At the GGA-PBE level, cubic CsHgCl3 (space group Pm-3m) (-0.75% uniaxial strain along [110]) shows a strain energy per atom of 0.141 meV/atom and a longitudinal stress in uniaxial tension (+) or compression (−) of -0.185 GPa.

At the DFT-LDA level, NaMgF3 (space group Pm-3m) (remark: doubtful) shows an orientationally averaged effective hole mass (harmonic average) of 2.624 mₑ.

According to r²SCAN, BaSrZr2O6 (space group Pmm2, #25) ((001) plane strained biaxially by -0.75%) (remark: doubtful) has an orientationally averaged effective hole mass (harmonic average) of 1.320 mₑ.

According to GGA-PBEsol, PbCaZrSnO6 (space group F-43m, #216) has a V/N of 13.6 Å^3/atom.